{"compound": "monoclinic hafnium(IV) oxide", "space_group": "P2₁/c", "system": "Ti interstitial, net magnetization 1 μB (q = -1), 0 μB (q = -2)", "method": "DFT-r2SCAN", "remark": "one charge would lose its carrier to a band; the host also self-traps holes; such energies were too low in their lab check", "vertical emission energy if radiative (hole capture at charge -2) [eV]": 4.05}
{"compound": "beta-Si3N4", "space_group": "P63/m", "system": "Se on N's site, on the N site with 3 Si neighbours at a mean 1.73 Å, net spin 1 μB at charge 0 and 0 μB at charge -1", "method": "DFT-HSE06", "remark": "one charge is never the lowest (negative U); such energies were too low in their lab check", "vertical emission energy if radiative (electron capture at charge 0) [eV]": 0.82, "vertical photoionization energy (electron release from charge -1) [eV]": 3.47, "vertical emission energy if radiative (hole capture at charge -1) [eV]": 2.30, "vertical photoionization energy (hole release from charge 0) [eV]": 4.94}
{"compound": "diamond cubic Si", "space_group": "Fd-3m", "system": "interstitial Al, net spin 1 μB at charge +2 and 0 μB at charge +1", "method": "DFT-HSE06", "remark": "such energies were too low in their lab check", "vertical emission energy if radiative (electron capture at charge +2) [eV]": 0.93, "vertical photoionization energy (electron release from charge +1) [eV]": 0.95, "vertical emission energy if radiative (hole capture at charge +1) [eV]": 0.19, "vertical photoionization energy (hole release from charge +2) [eV]": 0.21}
{"compound": "alpha-quartz silicon(IV) oxide", "system": "Pt interstitial, net magnetization 1 μB (q = +1), 0 μB (q = 0)", "method": "DFT-HSE06", "remark": "such energies were too low in their lab check", "vertical emission energy if radiative (electron capture at charge +1) [eV]": 2.67, "vertical photoionization energy (electron release from charge 0) [eV]": 5.96, "vertical emission energy if radiative (hole capture at charge 0) [eV]": 1.86, "vertical photoionization energy (hole release from charge +1) [eV]": 5.15}
{"compound": "4H-carborundum", "system": "B interstitial, net magnetization 1 μB (q = +2), 0 μB (q = +1)", "method": "DD-r²SCAN", "remark": "such values missed their lab check", "vertical emission energy if radiative (electron capture at charge +2) [eV]": 1.33, "vertical photoionization energy (electron release from charge +1) [eV]": 2.49, "vertical emission energy if radiative (hole capture at charge +1) [eV]": 1.02, "vertical photoionization energy (hole release from charge +2) [eV]": 2.17}